Relaxed structures from a DFT study of an ordered monolayer of the amine C8H19N (R-NH2 → RNH2*, R = octyl) on bare Pt(111)

They can include metastable forms, forms that only their symmetry keeps from distorting, and reference structures, such as a clean host or a free molecule. Many lattices were held, and may come from another functional. Learned potentials proposed many of the starting structures, and made any amorphous part.

A slab (8 C, 19 H, 1 N and 12 Pt atoms), relaxed in rev-vdW-DF2 with the first 6 atoms held:
40
Lattice="-4.1634 2.4037 0 0 -4.8075 0 0 0 36" pbc="T T F"
Pt 0 -3.205 1
Pt -1.388 -0.801 1
Pt -2.776 1.603 1
Pt -2.776 -1.603 3.266
Pt 0 -1.603 3.266
Pt -1.388 0.801 3.266
Pt -4.14 -2.41 5.544
Pt -2.758 0.005 5.55
Pt -1.382 -2.415 5.566
Pt -1.333 -0.801 7.848
Pt -2.704 -3.213 7.908
Pt -4.103 -0.81 7.854
N -2.939 1.571 10.066
H -3.882 1.985 10.122
H -3.01 0.57 10.293
H -1.77 -1.553 10.387
H -1.018 -3.076 10.872
C -1.969 -2.513 10.907
C -2.449 -2.272 12.335
H -3.434 -1.764 12.301
H -1.287 -0.47 12.577
H -2.617 -3.233 12.858
C -1.472 -1.411 13.132
H -0.491 -1.924 13.189
C -1.954 -1.076 14.543
H -2.943 -0.58 14.483
H -0.816 -4.059 14.726
H -2.121 -2.011 15.11
C -0.986 -0.178 15.309
H 0 -0.679 15.369
C -1.451 0.19 16.717
H -2.436 0.693 16.663
H -0.308 -2.794 16.862
H -1.615 -0.731 17.308
C -0.464 -3.715 17.453
H -3.643 -1.814 17.49
C -0.906 -3.354 18.869
H -1.875 -2.827 18.863
H -0.173 -2.7 19.368
H -1.026 0.551 19.49

A slab (8 C, 19 H, 1 N and 12 Pt atoms), relaxed in rev-vdW-DF2 with the first 6 atoms held:
40
Lattice="-4.1634 2.4037 0 0 -4.8075 0 0 0 36" pbc="T T F"
Pt 0 -3.205 1
Pt -1.388 -0.801 1
Pt -2.776 1.603 1
Pt -2.776 -1.603 3.266
Pt 0 -1.603 3.266
Pt -1.388 0.801 3.266
Pt -1.363 -2.418 5.547
Pt -4.14 -2.403 5.558
Pt -2.763 -0.02 5.554
Pt -4.093 -0.835 7.906
Pt -1.329 -0.83 7.856
Pt -2.72 1.561 7.851
H -1.113 -3.567 10.129
N -0.16 -3.176 10.067
H -0.211 -2.169 10.269
H -3.182 -2.468 10.432
C -3.371 -1.495 10.928
H -2.412 -0.946 10.889
H -0.688 0.205 12.33
C -3.865 -1.694 12.359
H -2.708 1.316 12.657
H -4.032 -0.717 12.852
C -2.898 -2.539 13.189
H -1.917 -2.026 13.247
H -0.223 -0.938 14.539
C -3.399 -2.843 14.601
H -2.262 0.145 14.839
H -3.574 -1.896 15.145
C -2.44 1.084 15.399
H -1.455 -3.221 15.462
H -3.91 0.245 16.753
C -2.924 0.748 16.809
H -1.786 -1.074 17.014
H -3.095 1.682 17.376
C -1.949 -0.138 17.58
H -0.965 0.364 17.619
H -3.381 -0.995 18.991
C -2.413 -0.465 18.999
H -1.686 -1.105 19.524
H -2.544 0.453 19.595

A slab (8 C, 19 H, 1 N and 12 Pt atoms), relaxed in rev-vdW-DF2 with the first 6 atoms held:
40
Lattice="-4.1634 2.4037 0 0 -4.8075 0 0 0 36" pbc="T T F"
Pt 0 -3.205 1
Pt -1.388 -0.801 1
Pt -2.776 1.603 1
Pt -2.776 -1.603 3.266
Pt 0 -1.603 3.266
Pt -1.388 0.801 3.266
Pt -0.031 -0.026 5.547
Pt -1.418 -2.414 5.563
Pt -2.799 -0.033 5.557
Pt -0.086 -3.275 7.858
Pt -1.48 -0.89 7.912
Pt -2.856 1.524 7.859
N -1.275 -0.689 10.058
H -1.216 0.339 10.126
H -0.334 -1.077 10.206
H -3.274 -0.945 10.562
H -2.243 -2.352 10.859
C -2.29 -1.252 10.966
C -2.122 -0.806 12.417
H -2.173 0.3 12.458
H -4.124 1.46 12.509
H -2.993 -1.171 12.995
H -0.808 -2.381 13.099
C -0.839 -1.273 13.097
C -0.71 -0.746 14.527
H -0.751 0.361 14.509
H -2.721 1.537 14.657
H -1.592 -1.067 15.114
C -3.603 1.22 15.247
H -3.563 0.113 15.276
H -3.523 -1.933 16.643
C -3.483 1.768 16.669
H -1.332 -3.154 16.785
H -0.196 -0.956 17.263
C -2.206 -3.479 17.38
H -2.167 0.223 17.393
C -2.086 -2.946 18.806
H -2.101 -1.842 18.822
H -1.149 -3.275 19.284
H -2.923 1.511 19.433

A slab (16 C, 38 H, 2 N and 28 Pt atoms), relaxed in rev-vdW-DF2 with the first 14 atoms held:
84
Lattice="-9.7146 -2.4037 0 0 -4.8075 0 0 0 36" pbc="T T F"
Pt -6.939 -5.609 1
Pt -4.163 -5.609 1
Pt -8.327 -3.205 1
Pt -5.551 -3.205 1
Pt -2.776 -3.205 1
Pt 0 -3.205 1
Pt -1.388 -0.801 1
Pt -8.327 -6.41 3.266
Pt -6.939 -4.006 3.266
Pt -4.163 -4.006 3.266
Pt -1.388 -4.006 3.266
Pt -5.551 -1.603 3.266
Pt -2.776 -1.603 3.266
Pt 0 -1.603 3.266
Pt -2.782 -4.807 5.528
Pt -4.176 -2.414 5.543
Pt -1.386 -2.398 5.542
Pt -8.338 -4.804 5.555
Pt -5.561 -4.812 5.552
Pt 0 -4.782 5.584
Pt -6.93 -2.417 5.565
Pt -4.156 -5.628 7.835
Pt -1.429 -0.814 7.848
Pt -6.971 -5.618 7.858
Pt -8.342 -3.219 7.873
Pt -5.57 -3.205 7.902
Pt -2.794 -3.222 7.85
Pt -0.034 -3.244 7.928
N -5.426 -3.504 10.024
H -8.963 -4.611 10.085
H -4.475 -3.896 10.111
N -0.047 -2.858 10.064
H -6.101 -4.271 10.151
H -0.905 -2.3 10.176
H -9.068 -2.343 10.646
H -6.614 -1.93 10.703
H -1.83 -4.895 10.773
H -4.86 -1.648 10.767
C -5.648 -2.395 10.97
C -9.643 -6.319 11.093
C -1.284 -4.394 11.599
H -9.06 -5.92 11.947
H -1.893 -3.512 11.888
H -6.759 -4.701 12.14
C -5.622 -2.865 12.423
H -0.585 -1.425 12.514
H -4.652 -3.363 12.624
H -7.734 -3.306 12.624
C -6.764 -3.811 12.801
H -3.095 -1.406 12.796
C -1.121 -0.503 12.813
H -5.652 -1.977 13.082
C -2.429 -0.883 13.509
H -0.465 -4.811 13.554
H -2.964 -4.765 13.807
H -7.815 -6.107 13.993
C -6.69 -4.278 14.256
H -5.718 -4.782 14.429
H -1.704 -2.698 14.442
H -8.797 -4.719 14.472
C -7.826 -5.219 14.654
C -2.194 -1.752 14.748
H -6.694 -3.394 14.923
H -4.178 -2.609 14.909
H -1.468 -1.239 15.411
C -3.455 -2.071 15.55
H -8.88 -2.696 15.841
H -3.953 -1.125 15.844
C -7.758 -5.677 16.111
H -6.789 -6.182 16.294
H -0.15 -3.706 16.3
C -8.902 -6.615 16.5
H -2.68 -3.846 16.514
H -7.77 -4.792 16.777
C -3.182 -2.903 16.805
H -5.167 -3.792 16.985
H -2.463 -2.363 17.45
C -4.451 -3.219 17.597
H -4.956 -2.294 17.919
C -8.848 -2.247 17.963
H -9.674 -2.932 18.213
H -7.901 -2.766 18.188
H -4.232 -3.81 18.5
H -8.917 -6.187 18.639

A slab (16 C, 38 H, 2 N and 28 Pt atoms), relaxed in rev-vdW-DF2 with the first 14 atoms held:
84
Lattice="-5.5512 -4.8075 0 1.3878 -7.2112 0 0 0 36" pbc="T T F"
Pt -4.163 -10.416 1
Pt -2.776 -8.012 1
Pt 0 -8.012 1
Pt -4.163 -5.609 1
Pt -1.388 -5.609 1
Pt -2.776 -3.205 1
Pt 0 -3.205 1
Pt -4.163 -8.814 3.266
Pt -1.388 -8.814 3.266
Pt -2.776 -6.41 3.266
Pt 0 -6.41 3.266
Pt -4.163 -4.006 3.266
Pt -1.388 -4.006 3.266
Pt 0 -1.603 3.266
Pt -4.172 -7.193 5.524
Pt -2.789 -4.78 5.526
Pt -0.011 -4.769 5.528
Pt -2.766 -9.595 5.566
Pt -1.38 -7.198 5.569
Pt 1.374 -7.191 5.559
Pt -1.405 -2.375 5.624
Pt -4.198 -10.342 7.829
Pt -4.176 -5.583 7.842
Pt -1.408 -5.542 7.811
Pt -2.822 -7.943 7.861
Pt -0.024 -7.929 7.947
Pt -2.8 -3.156 7.929
Pt 0.011 -3.162 7.895
H -3.175 -4.542 10.027
N 0.239 -7.815 10.107
N -2.876 -3.55 10.061
H -0.129 -0.45 10.143
H -3.418 -10.105 10.448
H -1.903 -3.542 10.397
H -0.162 -5.813 10.519
H -1.315 -1.55 10.466
H -2.2 -8.874 10.634
H -1.571 -6.87 10.569
C -2.407 -9.932 10.863
C -0.512 -6.798 10.876
C -2.358 -10.193 12.363
C -0.373 -6.94 12.391
H -4.033 -4.029 12.581
H -4.313 -9.346 12.734
H -0.655 -7.966 12.697
H 0.683 -6.809 12.694
H -2.707 -2.87 12.737
H -2.996 -8.186 12.847
H -2.302 -6.04 12.763
H -0.955 -4.904 12.854
C -3.279 -9.223 13.107
C -1.261 -5.934 13.127
C -3.254 -9.392 14.623
C -1.244 -6.082 14.649
H -3.547 -10.427 14.886
H -1.542 -7.113 14.919
H -2.214 -9.279 14.988
H -0.21 -5.961 15.024
H -3.196 -5.206 14.961
H 0.354 -3.705 14.993
H -3.86 -7.369 15.097
H -1.866 -4.054 15.074
C -4.159 -8.402 15.357
C -2.165 -5.085 15.35
C -4.128 -8.575 16.875
C -2.186 -5.209 16.873
H -4.419 -9.612 17.132
H -4.142 -4.331 17.125
H -3.085 -8.465 17.234
H -2.491 -6.234 17.157
H -2.818 -3.175 17.225
H -1.162 -5.081 17.27
H -0.515 -2.902 17.284
H -4.734 -6.562 17.384
C -3.122 -4.194 17.531
C 0.527 -2.791 17.634
C -4.957 -7.807 19.146
C -3.159 -4.281 19.055
H -3.493 -5.276 19.39
H 0.282 -4.021 19.418
H -3.928 -7.671 19.518
H -2.163 -4.103 19.488
H -3.848 -3.536 19.484
H -0.054 -2.294 19.689

A slab (16 C, 38 H, 2 N and 28 Pt atoms), relaxed in rev-vdW-DF2 with the first 14 atoms held:
84
Lattice="-9.7146 -2.4037 0 0 -4.8075 0 0 0 36" pbc="T T F"
Pt -6.939 -5.609 1
Pt -4.163 -5.609 1
Pt -8.327 -3.205 1
Pt -5.551 -3.205 1
Pt -2.776 -3.205 1
Pt 0 -3.205 1
Pt -1.388 -0.801 1
Pt -8.327 -6.41 3.266
Pt -6.939 -4.006 3.266
Pt -4.163 -4.006 3.266
Pt -1.388 -4.006 3.266
Pt -5.551 -1.603 3.266
Pt -2.776 -1.603 3.266
Pt 0 -1.603 3.266
Pt -2.78 -4.798 5.524
Pt -4.176 -2.4 5.545
Pt -1.381 -2.399 5.538
Pt -9.706 -7.189 5.572
Pt -8.334 -4.801 5.56
Pt -5.559 -4.798 5.557
Pt -6.928 -2.405 5.567
Pt -4.146 -5.598 7.841
Pt -2.783 -3.2 7.844
Pt -1.416 -0.795 7.826
Pt -6.954 -5.596 7.868
Pt -8.33 -3.2 7.876
Pt -5.558 -3.178 7.909
Pt -0.004 -3.212 7.913
N -5.461 -3.43 10.051
N -0.149 -2.997 10.054
H -0.872 -2.263 10.095
H -6.211 -4.12 10.187
H -4.555 -3.912 10.152
H -8.968 -4.981 10.335
H -1.305 -4.709 10.334
H -6.522 -1.764 10.714
H -4.754 -1.586 10.698
C -0.528 -4.153 10.895
H -9.36 -2.41 10.967
C -5.574 -2.277 10.964
H -1.88 -3.003 12.101
H -6.815 -4.423 12.265
C -1.051 -3.722 12.26
C -5.515 -2.684 12.437
H -2.327 -0.641 12.527
H -4.574 -3.241 12.619
H -0.267 -3.174 12.818
H -7.639 -2.942 12.779
C -6.705 -3.526 12.908
C -1.564 -4.889 13.105
H -5.452 -1.767 13.055
H -0.739 -0.795 13.295
H -7.878 -5.705 14.178
H -2.993 -3.725 14.231
C -2.16 -4.425 14.433
C -6.579 -3.982 14.363
H -5.642 -4.562 14.481
H -8.694 -4.241 14.746
C -7.758 -4.827 14.845
H -3.424 -1.341 14.785
H -1.402 -3.836 14.982
H -6.469 -3.095 15.018
C -2.663 -0.746 15.33
H -1.833 -1.446 15.55
H -8.956 -6.989 16.109
C -7.61 -5.306 16.289
H -6.686 -5.908 16.381
H -4.062 -4.311 16.413
C -3.261 -5.042 16.64
H -0.003 -3.109 16.716
C -8.8 -6.127 16.787
H -7.469 -4.431 16.953
H -4.576 -1.917 16.97
H -2.489 -4.477 17.198
C -3.828 -1.332 17.54
H -3.025 -2.046 17.801
C -8.63 -6.623 18.222
H -7.722 -2.434 18.324
H -9.489 -2.424 18.547
H -5.279 -4.881 18.574
C -4.466 -5.587 18.814
H -8.533 -5.779 18.924
H -3.726 -5.045 19.424
H -4.891 -1.58 19.439

A slab (8 C, 19 H, 1 N and 16 Pt atoms), relaxed in rev-vdW-DF2 with the first 8 atoms held:
44
Lattice="-5.5512 0 0 0 -4.8075 0 0 0 36" pbc="T T F"
Pt -2.776 -3.205 1
Pt 0 -3.205 1
Pt -4.163 -0.801 1
Pt -1.388 -0.801 1
Pt -4.163 -4.006 3.266
Pt -1.388 -4.006 3.266
Pt -2.776 -1.603 3.266
Pt 0 -1.603 3.266
Pt -1.375 -2.451 5.544
Pt -2.765 -0.049 5.53
Pt -4.161 -2.454 5.553
Pt -5.539 -0.026 5.598
Pt -5.514 -3.351 7.947
Pt -2.747 -3.323 7.854
Pt -4.114 -0.926 7.859
Pt -1.383 -0.916 7.852
N -0.127 -3.012 10.065
H -1.032 -2.516 10.066
H -4.941 -2.319 10.255
H -3.816 -0.265 10.487
H -0.74 -0.115 10.645
C -0.116 -4.109 11.057
C -4.26 -4.59 11.384
H -3.617 -3.714 11.604
H -0.604 -3.747 11.985
H -2.379 -1.724 12.186
H -4.897 -1.606 12.383
C -4.261 -0.723 12.591
C -2.872 -1.191 13.025
H -2.238 -0.307 13.234
H -4.747 -0.214 13.449
H -3.516 -2.993 14.039
H -0.986 -3.036 13.982
C -2.916 -2.09 14.262
C -1.541 -2.507 14.782
H -0.945 -1.603 15.013
H -3.462 -1.562 15.07
H -5.21 -4.355 15.76
H -2.202 -4.304 15.789
C -1.606 -3.401 16.022
C -0.225 -3.811 16.535
H -5.18 -2.927 16.817
H -2.157 -2.873 16.822
H -0.296 -4.463 17.419

A slab (8 C, 19 H, 1 N and 16 Pt atoms), relaxed in rev-vdW-DF2 with the first 8 atoms held:
44
Lattice="2.7756 4.8075 0 -2.7756 4.8075 0 0 0 36" pbc="T T F"
Pt 0 1.603 1
Pt -1.388 4.006 1
Pt 1.388 4.006 1
Pt 0 6.41 1
Pt 0 3.205 3.266
Pt -1.388 5.609 3.266
Pt 1.388 5.609 3.266
Pt 0 8.012 3.266
Pt -2.762 4.828 5.546
Pt -1.369 2.421 5.556
Pt 1.387 2.416 5.562
Pt 0.013 4.832 5.557
Pt 1.419 4.059 7.847
Pt 0.042 1.672 7.925
Pt -1.357 4.055 7.863
Pt 0.035 6.457 7.87
H 0.016 0.348 10.07
N -0.079 1.374 10.061
H 1.717 6.405 10.285
H 0.412 4.061 10.53
H -0.922 6.843 10.516
C 0.864 2.008 11.01
C 0.427 3.405 11.425
H -0.616 3.365 11.802
H -1.83 6.172 11.908
H -0.403 8.865 12.123
H 0.853 6.068 12.305
C 1.34 3.96 12.519
C 0.886 5.299 13.102
H 1.41 3.223 13.343
H -0.157 5.2 13.462
H 0.046 1.043 13.904
H -1.438 3.087 14.024
C 1.771 5.784 14.251
C 1.349 7.134 14.83
H 1.77 5.024 15.056
H 0.306 7.066 15.197
H 0.52 2.864 15.6
H -0.945 4.938 15.744
C -0.523 2.808 15.967
C -0.944 4.165 16.53
H -0.52 2.053 16.774
H -1.964 4.12 16.948
H -0.27 4.502 17.333

A slab (8 C, 19 H, 1 N and 16 Pt atoms), relaxed in rev-vdW-DF2 with the first 8 atoms held:
44
Lattice="-5.5512 0 0 0 -4.8075 0 0 0 36" pbc="T T F"
Pt -2.776 -3.205 1
Pt 0 -3.205 1
Pt -4.163 -0.801 1
Pt -1.388 -0.801 1
Pt -4.163 -4.006 3.266
Pt -1.388 -4.006 3.266
Pt -2.776 -1.603 3.266
Pt 0 -1.603 3.266
Pt -2.792 -0.009 5.533
Pt -4.184 -2.417 5.551
Pt -1.386 -2.425 5.574
Pt -0.018 -0.009 5.564
Pt -4.191 -0.806 7.847
Pt -2.834 -3.209 7.861
Pt -0.072 -3.185 7.943
Pt -1.463 -0.794 7.858
H -4.506 -3.97 10.06
N -5.421 -3.493 10.062
H -0.593 -4.196 10.264
H -1.754 -1.441 10.474
H -4.832 -1.572 10.628
C -5.447 -2.389 11.046
C -1.309 -1.924 11.37
H -1.945 -2.807 11.582
H -4.954 -2.738 11.977
H -3.209 -0.006 12.175
H -0.691 -0.101 12.383
C -1.319 -0.991 12.583
C -2.714 -0.537 13.014
H -3.339 -1.427 13.221
H -0.832 -1.501 13.438
H -4.605 -3.497 13.962
H -2.079 -3.543 14.035
C -2.679 -4.448 14.253
C -4.059 -4.033 14.763
H -4.659 -0.13 14.981
H -2.139 -0.169 15.064
H -0.392 -2.184 15.732
H -3.402 -2.248 15.792
C -4.005 -3.149 16.011
C -5.39 -2.738 16.51
H -3.465 -3.687 16.812
H -0.443 -3.621 16.774
H -5.329 -2.094 17.401
